Computed values

A (100)-oriented surface of orthorhombic Ag2GeO3 (#59) (4.6 Å slab) was studied in PBE, where its vacuum work function equals 5.2 eV.
The (101) surface of CoNiSi4 (P4/mmm) (12.3 Å film) was studied in PBEsol, where its vacuum work function equals 5.0 eV.